First-principles data

Q: What does r2SCAN+rVV10 give for Ta in place of Hf paired with N in place of O at the 180° domain wall on (010) in polar orthorhombic (Pca21) Hf0.5Zr0.5O2 (with the tetragonal pattern reversed and the polar layers in register, which is locally Pbca, cations ordered in planes that alternate along c, charge 0, defect at (0, 0, 0) and (0.25, -0.25, 0.25) of the non-polar parent's cell, 3-fold O site, one defect per 53 Å² of wall)?
A: The shortest N bond length in the preferred domain is 1.92 Å and the Bader atomic charge of N in the domain where it is most stable is -1.60 e.

Task: estimate the one-shot HSE06 on r2SCAN+rVV10 orbitals and geometries result for an m-Hf₀.₅Zr₀.₅O₂ (010) slab in vacuum (P21/c, 6 cation layers) (Hf and Zr occupying alternate planes, +1.5% equibiaxial strain, adsorbate-free) (remark: not checked against measurements; the k-mesh can miss a band edge).
Answer: mean electron affinity χ of the two faces, referenced to the bulk conduction band minimum 3.40 eV

Task: estimate the r2SCAN+rVV10//rev-vdW-DF2 result for the reaction Ta(CH3CH(CH2)CH3)(CH3)3Cl* → Ta(CH3C(CH2)CH3)(CH3)3Cl* + H* on Al-terminated Al3Ta(110) (remark: this method puts whole depositions too far uphill).
Answer: ΔE_rxn (species adsorbed separately) 0.83 eV

Q: What does hybrid DFT (HSE06) give for an interface-adjacent H interstitial in the Al₂O₃/GaN(0001) heterostructure (5.1 Å inside the amorphous Al₂O₃ from interface 1, where it meets the Ga face (0001) of GaN, charge +1 geometry bonded to 1 O, charge -1 geometry bonded to 1 Al) (remark: one site in one model; the H stays a proton, with its electrons on the stack's own atoms; this method missed its lab check)?
A: The isotropic hyperfine coupling constant A_iso of the 27Al nucleus with the most spin density, charge state 0 is 650.7 MHz.

Task: estimate the r2SCAN+rVV10 result for tin-doped Hf₀.₅Zr₀.₅O₂ in the polar Pca2_1 phase, Sn on 18.8% of cation sites (no applied stress, one SQS realization with cell contents Hf₁₃Zr₁₃Sn₆O₆₄).
Answer: effective coordination number of Sn 6.2, mean interatomic distance from Sn to its bonded neighbors 2.102 Å, effective coordination number of Hf 6.7, mean interatomic distance from Hf to its bonded neighbors 2.129 Å, effective coordination number of Zr 6.7 and mean interatomic distance from Zr to its bonded neighbors 2.143 Å

Q: What does harmonic transition-state theory on RPBE//rev-vdW-DF2 give for the reaction Mo(NH2)(Cp)* → MoCp(NH)* + H* on Mo/N-terminated β-Mo2N(001)?
A: The log10 of the forward rate coefficient in s⁻¹ at 200 °C is 4.3, the log10 of the forward rate coefficient in s⁻¹ at 300 °C is 5.8, the log10 of the forward rate coefficient in s⁻¹ at 400 °C is 6.9 and the log₁₀(k_−1/s⁻¹), reverse step, per site with θ = 1 for each reacting adsorbate, T = 300 °C is 0.6.

Q: What does DFT (r2SCAN) give for an In atom (bonded to 6 O; 3.95 Å from the defect) at an O vacancy (charge 0; the missing O was bonded to 3 In; nearest metals In at 1.9 Å, In at 2.4 Å, In at 3.1 Å, In at 3.7 Å and In at 3.8 Å) in In₂O₃ in the amorphous phase (remark: not checked against measurements; a learned potential made the glass; the structure isn't a minimum in HSE06; it may ionize in a larger cell; includes a lasting rearrangement of the glass; with the core hole its sign may differ)?
A: The initial-state In 1s core-level shift (CLS) from the mean In binding energy in the defect-free film is 0.05 eV and the In 1s binding energy shift in the initial-state approximation, relative to the same atom without the defect is -0.03 eV.

Q: What does r2SCAN+rVV10 give for V on Ta(100) in pseudomorphic registry (remark: this method missed its lab check on wetting)?
A: The ΔE per atom for adding monolayer 1 from unstrained bulk metal (< 0 for wetting) is -0.05 eV, the layer-resolved formation energy per atom, ML 2, relative to unstrained bulk metal is -0.03 eV, the layer-resolved formation energy per atom, ML 3, relative to unstrained bulk metal is 0.13 eV, the difference in surface energy between the 1 ML-covered and clean substrate, film atoms referenced to the bulk metal is -0.07 J/m2, the Eb(1 ML) = (E_slab + N E_atom − EML/slab)/N is 4.96 eV and the energy cost per atom of placing the first monolayer in the second layer, with the substrate's top layer above it is 0.09 eV.

Q: What does DFT (r2SCAN) give for a native oxygen interstitial adjacent to sulfur at the oxygen position in α-quartz silicon(IV) oxide in P3₂21 (in the q = -2 charge state)?
A: The q_Bader(Si) for one atom 0.7 Å from the defect center is 3.23 e, the mean Bader charge on 2 O atoms at 1.5 Å from the defect centre is -1.62 e, the q_Bader(O) for one atom 1.7 Å from the defect center is -1.61 e, the q_Bader(O) for one atom 2.3 Å from the defect center is -1.62 e, the q_Bader(Si) for one atom 3.0 Å from the defect center is 3.22 e and the q_Bader(Si) for one atom 3.1 Å from the defect center is 3.22 e.

Q: What does harmonic transition-state theory on r2SCAN+rVV10//rev-vdW-DF2 give for the dissociation of adsorbed SiBr₃N(CH₃)₂ into adsorbed N(CH₃)₂ and SiBr₃ on the Si-terminated (112) surface of tetragonal MoSi₂ (remark: the same calculation in rev-vdW-DF2 missed its lab check on barriers; only an estimate, as no saddle converged)?
A: The log10 of the forward rate coefficient in s⁻¹ at 200 °C is 2.4, the log10 of the forward rate coefficient in s⁻¹ at 300 °C is 4.4, the log10 of the forward rate coefficient in s⁻¹ at 400 °C is 5.8, the log₁₀(k_−1/s⁻¹), reverse step, per site with θ = 1 for each reacting adsorbate, T = 300 °C is -6.2 and the log10 of the reactive uptake coefficient per gas-surface collision at T = 300 °C is -5.5.

Task: estimate the DFT (r2SCAN) result for H interstitial in amorphous In-Zn-O (In:Zn = 1:3) (charge state q = +1, hydroxyl with r(O–Zn) = 1.99, 1.99, 1.99 Å and r(H···O) = 1.47 Å to the next O) (remark: a learned potential made the glass; this method's wavenumbers just missed their lab check).
Answer: O-H stretching frequency in the harmonic approximation 2404 cm⁻¹, O–H bond distance 1.033 Å and Bader charge on H 0.63 e

Q: What does ωB97M-V//ωB97X-D3(BJ) give for the gas-phase dissociation SiMeCl2⁺ → SiCl2 + CH3⁺ (remark: not checked against measurements)?
A: The ΔE_diss(0 K) is 4.51 eV.

Task: estimate the RPBE//rev-vdW-DF2 result for MoCl₅* + H* -> MoCl₄* + HCl* on Mo (110) (remark: this method puts whole depositions too far uphill).
Answer: ΔE_rxn (species adsorbed separately) 0.93 eV

Task: estimate the harmonic transition-state theory on r2SCAN+rVV10//rev-vdW-DF2 result for breakdown of CF₃C(O)CC(CF₃)O already adsorbed on rhodium (111) into CC(CF₃)O* and CF₃CO* (remark: the same calculation in rev-vdW-DF2 missed its lab check on barriers; the slab's lower magnetic state isn't used).
Answer: log10 of the forward rate coefficient in s⁻¹ at 200 °C 6.8, log10 of the forward rate coefficient in s⁻¹ at 300 °C 7.8, log10 of the forward rate coefficient in s⁻¹ at 400 °C 8.5 and log₁₀(k_−1/s⁻¹), reverse step, per site with θ = 1 for each reacting adsorbate, T = 300 °C 3.6

Task: estimate the PBEsol (partly with r2SCAN force constants) + T-matrix and Boltzmann transport result for Ni on Ga's site in zinc-blende GaAs in F-43m (charge -1, 2 unpaired electrons, no free-carrier scattering, 1e20 defects/cm³) (remark: the same calculation in r2SCAN missed its lab check on dopants that give free carriers; the defect's scattering is probably a little low; leaves out scattering by the defect's spin or reorientation; from a small supercell, whose images affect the defect strongly; sensitive to a small gap between the defect's levels).
Answer: lattice thermal conductivity κL at 200 K 24.1 W/m-K, lattice thermal conductivity κL at 400 K 13.9 W/m-K and lattice thermal conductivity κL at 600 K 9.79 W/m-K

Task: estimate the detailed balance with unit sticking on optB88-vdW//rev-vdW-DF2 result for CO₂* on Al/Ir-terminated IrAl(110) (remark: the same calculation in rev-vdW-DF2 missed its lab check on binding energies).
Answer: log10 of the rate constant for desorption in s⁻¹ at 200 °C 11.2, log10 of the rate constant for desorption in s⁻¹ at 300 °C 12.2 and log10 of the rate constant for desorption in s⁻¹ at 400 °C 12.8

Task: estimate the scalar-relativistic Hartree-Fock result for an isolated pair of neutral Ar and V atoms (lowest electronic state found, relative to the separate atoms) (remark: not checked against measurements).
Answer: pair interaction energy at an interatomic distance of 0.5 Å 877.9 eV, pair interaction energy at an interatomic distance of 0.6 Å 524.5 eV, pair interaction energy at an interatomic distance of 0.7 Å 321.4 eV, pair interaction energy at an interatomic distance of 0.8 Å 196.2 eV, pair interaction energy at an interatomic distance of 0.9 Å 125.1 eV and pair interaction energy at an interatomic distance of 1 Å 84.46 eV

Q: What does DFT (r2SCAN) give for tantalum at the dysprosium position in dysprosium sesquioxide in Ia-3 (Wyckoff position 24d, coordinated by 6 O at an average distance of 2.28 Å)?
A: The Q_Bader(Ta), q = +2 is 2.99 e, the Q_Bader(Ta), q = +1 is 2.58 e, the Q_Bader(Ta), q = 0 is 2.05 e and the Q_Bader(Ta), q = -1 is 1.62 e.

Task: estimate the r2SCAN+rVV10 result for the reaction Hf(NMe2)4 → Hf(NMe2)3* + NMe2* (Hf(NMe2)4 = tetrakis(dimethylamido)hafnium) at a full inhibitor layer of 3-hexyne (bound by hexyne → C6H9* + ½ H2; 2.7 per nm²), less one molecule per cell, on bare Cu(111) surface (in-plane cell area 1.48 nm²) (remark: not checked against measurements; the inhibitors move aside, over an unknown barrier).
Answer: reaction energy from the separated reactants to the adsorbed products 0.18 eV

Q: What does rev-vdW-DF2 give for the band of the bend of OH bonded to two Hf (mixed with the torsion of OH bonded to Hf; the 4th highest in wavenumber of 5 such; one mode per cell) at the reacting site after the step O-H* + HfI4 → O-HfI3* + HI on OH-covered monoclinic HfO₂(-111) (2.3 terminal OH nm⁻², 2.3 bridging OH nm⁻²) (1.3 nm² per periodic cell) (remark: such values missed their lab check in r2SCAN+rVV10; the product may have lower forms)?
A: The ω_harm is 636 cm⁻¹.

Task: estimate the r2SCAN ΔSCF on r2SCAN+rVV10 geometries result for a surface Ru atom (bonded to H and 9 Ru, and to Si of the adsorbate; 0.1 Å above the adsorbate-free surface's top heavy atom; one of 3 alike) beside reacted SiH3(NMe2) (split into C2H6NSi (on Ru) and 3 × H (on Ru)) on pristine Ru(0001) (surface coverage 0.99 nm⁻²) (remark: its lab check passed, but had no case like this; other products may be lower).
Answer: binding energy of the Ru 3d5/2 photoemission line (zero at the Fermi level, calibrated using one measured line) 279.61 eV, Ru 3d5/2 relative binding energy (substrate line set to zero) -0.38 eV, initial-state contribution to the Ru 3d5/2 core-level shift relative to the substrate peak -0.39 eV and final-state component of the Ru 3d5/2 CLS (referenced to the substrate line) 0.01 eV

Q: What does HSE06 on r2SCAN geometries give for an O atom (bonded to 2 In and 2 Zn; 3.40 Å from the defect) at interstitial H (charge +1; as a hydroxyl; nearest metals Zn at 2.4 Å, Ga at 2.5 Å, Ga at 2.5 Å, In at 2.6 Å and In at 3.0 Å) in amorphous InGaZnO4 of low density (5.53 g/cm³) (remark: such values missed their lab check; a learned potential made the glass)?
A: The electric quadrupole coupling constant C_Q of the O-17 nucleus is -1.64 MHz.

Task: estimate the ωB97M-V/C-PCM//B3LYP-D4 result for the aqueous cleavage of the Hf-O bond of Hf(OH)3-OTi(OH)3 (a cluster model of doped or mixed HfO2) by HF (microsolvated by 3 extra waters, 1 mol/L etchant, metal binds the entering ligand first) (remark: this method missed its lab check; the metal has fewer neighbors than in many solids, so may react far more easily than its film; the metal may hold too few waters; ωB97M-V's barriers on metals are below measured ones; forms with a further bridge, which can be much lower, were left out).
Answer: Gibbs free energy barrier at 25 °C (largest rise from the reactants or any preceding minimum) 85.8 kJ/mol and log10(k_Eyring/s⁻¹) per bond at 25 °C with 1 mol/L etchant -2.2

Task: estimate the B2GP-PLYP-D3(BJ)//ωB97X-D3(BJ) result for e + ZrF₄(NH₃) → NH₃ + ZrF₄+ + 2e (dissociative ionization, gas phase) (remark: not checked against measurements).
Answer: thermodynamic threshold energy at 0 K 15.02 eV

Q: What does transition-state theory on optB88-vdW//r2SCAN+rVV10 give for the reaction [CH3O]* + Mo(PhEt)2 → [CH3O]Mo(PhEt)* + PhEt (Mo(PhEt)2 = bis(ethylbenzene)molybdenum) at a full inhibitor layer of trimethoxy(propyl)silane (bound by Si(nPr)(OMe)3 → SiC5H13O2* + CH3O*; 1.7 per nm²), less one molecule per cell, on bare TiN(100) (1.78 nm² cell, gas at 10 Pa) (remark: not checked against measurements; from a constrained structure, not a true saddle; its electronic state is in doubt; with estimated vibrations)?
A: The log10 of the first-order rate constant for reaction of the adsorbed species, in s⁻¹, at 250 °C is -10.4.

Task: estimate the r2SCAN+rVV10 result for Dy-doped polar orthorhombic HfO₂ (Pca2₁) with Dy on 12.5% of cation sites and charge-compensating vacancies on 3.12% of O sites (no applied stress, random alloy modelled by one Hf₂₈Dy₄O₆₂ SQS, single-domain, axis convention: 1 the longest axis, 3 parallel to P on the fluorite-referenced branch) (remark: not checked against measurements).
Answer: e33 -0.75 C/m², e31 -0.13 C/m², e32 -1.07 C/m², e15 0.24 C/m² and e24 0.66 C/m²

Q: What does RPBE give for the CsCl-type NiAl(110) / C11b MoSi2(110) junction (bottom-to-top order, 8:5 surface-cell match, maximum strain 1.7%, 24° twist between close-packed rows of successive crystals) (remark: the same calculation in r2SCAN missed its lab check; an idealized interface)?
A: The work of adhesion between NiAl (bottom) and MoSi₂ (top) is 2.51 J/m2.

Task: estimate the ωB97M-V//r2SCAN+rVV10 result for the reaction Zn* + F* + HCl(g) → ZnCl* + HF(g) at the added Zn atom (originally bonded to 5 F) on ZnF2(110) with one added ZnF2 unit (1.65 nm² cell) (remark: not checked against measurements).
Answer: reaction energy ΔE for taking up the ligand -0.42 eV

Q: What does RPBE + transition-state theory with r2SCAN vibrations give for Ru–vacancy pair on the Al sublattice in ruthenium monoaluminide in Pm-3m (remark: the same calculation in r2SCAN missed its lab check on diffusion in compounds; its lowest form is Ru vacancy plus 2 × Ru on Al's site; uses lower magnetic states in which it wasn't relaxed)?
A: The lg D of the migrating defect, D in cm² s⁻¹, 300 °C is -24.7.

Q: What does DFT (PBEsol) give for randomly distributed substitutional Cl on C sites in tantalum(IV) carbide in Fm-3m (12% of C sites, equivalent to 5.8 per 100 total lattice sites)?
A: The density of states at the Fermi level is 0.34 states/(eV atom).

Task: estimate the r2SCAN ΔSCF on HSE06 geometries result for an O atom (bonded to 2 Si at 1.59 to 1.63 Å with an angle of 132°; 4.3 Å from the defect's centre; 0.9 Å into the amorphous SiO2 from the interface) at an O vacancy (charge -1; spin moment 1 μB; 2.7 Å into the amorphous SiO2 from the interface) in a stack of SiO₂/Si₃N₄ (remark: atoms' shifts narrowly missed their lab check; one small model of the interface; the mean of any spin-split line).
Answer: EB(O 1s, with defect) − EB(O 1s, same atom without defect) -0.78 eV

Task: estimate the PBE0-D3(BJ) result for the gas-phase reaction SbH3 → SbH2 + H.
Answer: bond-breaking enthalpy at 298 K 269.1 kJ/mol and entropy of reaction at 298 K and 1 bar 116 J/(mol K)